Computed values

periclase (MgO), B_Mg–Na_Mg, charge 0 / r2SCAN / Bader charge of one Mg atom 3.8 Å from the defect center: 1.67 e / Bader charge of one O atom 3.8 Å from the defect center: -1.64 e / Bader charge of one O atom 3.9 Å from the defect center: -1.64 e / Bader charge of one Mg atom 4.1 Å from the defect center: 1.67 e / Bader charge of one Mg atom 4.5 Å from the defect center: 1.67 e
single interstitial Mg atom in a-ZrO2, charge +2, mean over cells / r2SCAN (remark: a learned potential made the glass) / Bader charge of magnesium (Mg) at the saddle point of the diffusion hop: 1.74 e / M_tot at the migration TS: 0.0 Bohr magnetons / minimum Mg–neighbour separation at the saddle point of the migration path: 1.87 Å / saddle-point strain energy of the amorphous network during migration: 3.95 eV
3C-GaP, Mg_Ga–v_P, charge -2, atom: Mg with 3 P at 2.52 to 2.62 Å and 1 Ga at 2.87 Å, part of the defect / r2SCAN / net Bader charge on Mg in the ground state: 1.54 e
β-Ga2O3 [C2/m], Mg on Ga's site next to N on O's site, charge 0, on the O site with 3 Ga at 1.84 to 1.94 Å and the Ga site with 6 O at 1.94 to 2.07 Å, atom: Mg with 5 O at 2.00 to 2.13 Å and 1 N at 2.12 Å, part of the defect / r2SCAN / net Bader charge on Mg in the ground state: 1.68 e